Computed values

We ran r2SCAN+rVV10//rev-vdW-DF2 on the elementary step HCOOH* ⟶ CHOH* + O* on an Ir(111) surface precovered with hexafluoroacetylacetonate at 1.9 nm⁻² (1.61 nm² cell, hfac: hexafluoroacetylacetonate) (remark: the same calculation in rev-vdW-DF2 missed its lab check on clean surfaces' barriers) and found that its Ea from the adsorbed reactant is 0.89 eV and its reverse activation barrier from the separately adsorbed products is 0.81 eV.